r2SCAN+rVV10 run on MgPbSe2 in R3m, No. 160 finished: hole mass (harmonic mean over directions) = 0.393 m_e
PBEsol run on Hf2Ge in I4/mcm, No. 140, Sc-for-Hf substitution, substituted fraction x = 1/16 finished: density of states within about 0.4 eV of the Fermi level = 0.525 states/eV per atom
HSE06 run on tetragonal CsAgCl2(100), film 12.4 angstroms in thickness finished: surface energy = 0.15 J/m2
r²SCAN run on MgLa9Sn2 in P4/mmm, neutral Mg-on-La antisite (site 2 of 4), 24-atom cell finished: mean outward shift of the defect site's first shell of neighbours = -0.029 Å, largest shift of a host atom = 0.105 Å
PBEsol run on Pd3In2S2 in R-3m, No. 166, neutral O at an interstitial site, 28-site supercell, all Δμ = 0 relative to the elemental phases finished: formation energy = -0.27 eV
PBEsol run on Cd3Zn2TeSe4 in Cm, No. 8 finished: volume = 26.7 Å³/atom
r2SCAN+rVV10 run on K3ZrTa2O9 in P-3m1, No. 164, neutral Ta-site vacancy, 30-site supercell, all Δμ = 0 relative to the elemental phases (remark: doubtful: it includes the strain energy of another functional's geometry) finished: formation energy = 20.43 eV
HSE06 run on LiRuO3 in Pnma, (001) surface, 10.0 Å film (remark: doubtful) finished: calculated smallest direct gap = 0.457 eV